DFT results

At the r²SCAN-D4//ωB97X-D3(BJ) level, the gas-phase dissociative electron attachment e⁻ + CF3C≡CH → CF2CCH + F⁻ (parent molecule: 3,3,3-trifluoropropyne) (remark: not checked against measurements) shows a minimum energy thermochemically required for the reaction at 0 K of 1.41 eV.

According to ωB97M-V//ωB97X-D3(BJ), the gas-phase dissociative electron attachment e⁻ + MePO3H2 → PO(OH)2 + CH3⁻ (parent molecule: methylphosphonic acid) (remark: not checked against measurements) has a minimum energy thermochemically required for the reaction at 0 K of 3.96 eV.

At the ωB97M-V//ωB97X-D3(BJ) level, the gas-phase dissociative electron attachment e⁻ + SnMe3(CF3) → SnMe3⁻ + CF3 (remark: not checked against measurements) shows a minimum energy thermochemically required for the reaction at 0 K of 1.57 eV.

At the PBE0-D3(BJ)//ωB97X-D3(BJ) level, the electron-attachment-induced cleavage of vapor-phase CHBrI2 into neutral CHI2 and the atomic bromine anion (remark: not checked against measurements) shows a minimum energy thermochemically required for the reaction at 0 K of -0.83 eV.

At the B2GP-PLYP-D3(BJ)//ωB97X-D3(BJ) level, the gas-phase dissociative ionization e⁻ + SiMe2(SiMe3) → SiMe2 + SiMe3⁺ + 2 e⁻ (remark: not checked against measurements) shows a minimum energy thermochemically required for the reaction at 0 K of 8.58 eV.

According to CCSD(T)//ωB97X-D3(BJ), the electron-induced heterolytic cleavage HCOOH → HOCH⁺ + O⁻ in the gas phase (parent molecule: formic acid) (remark: not checked against measurements) has a minimum energy thermochemically required for the reaction at 0 K of 14.96 eV.

According to ωB97M-V//ωB97X-D3(BJ), the gas-phase electron-impact dissociative ionization Mo(CO)3(NH3) + e⁻ → CO⁺ + Mo(CO)2(NH3) + 2e⁻ (remark: not checked against measurements; a ground state's spin is unsure) has a minimum energy thermochemically required for the reaction at 0 K of 16.60 eV.

At the B2GP-PLYP-D3(BJ)//ωB97X-D3(BJ) level, the gas-phase dissociative electron attachment e⁻ + Ti(OEt) → Ti + OEt⁻ (remark: not checked against measurements; a ground state's spin is unsure) shows a minimum energy thermochemically required for the reaction at 0 K of 2.23 eV.

At the B2GP-PLYP-D3(BJ)//ωB97X-D3(BJ) level, the gas-phase ion-pair formation e⁻ + SiH2(vinyl) → SiH2⁻ + C2H3⁺ + e⁻ (remark: not checked against measurements) shows a minimum energy thermochemically required for the reaction at 0 K of 10.80 eV.

According to B2GP-PLYP-D3(BJ)//ωB97X-D3(BJ), the gas-phase dissociative electron attachment e⁻ + SnH3(OiPr) → SnH2(OiPr)⁻ + H (remark: not checked against measurements) has a minimum energy thermochemically required for the reaction at 0 K of 0.87 eV.

At the PBE0-D3(BJ)//ωB97X-D3(BJ) level, the gas-phase dissociative ionization e⁻ + RuH(CO)4 → RuH(CO)3⁺ + CO + 2 e⁻ (remark: not checked against measurements) shows a minimum energy thermochemically required for the reaction at 0 K of 8.88 eV.

According to ωB97M-V//ωB97X-D3(BJ), the gas-phase ion-pair formation e⁻ + GaHI2 → GaHI⁺ + I⁻ + e⁻ (remark: not checked against measurements) has a minimum energy thermochemically required for the reaction at 0 K of 7.19 eV.